Crystal, Space group, Theory, Remark, "E_mix (ref. ScTaGa and HfTaGa, both P4/nmm) [meV atom⁻¹]"
Ga2HfScTa2, No. 74, r2SCAN meta-GGA, doubtful, 17.05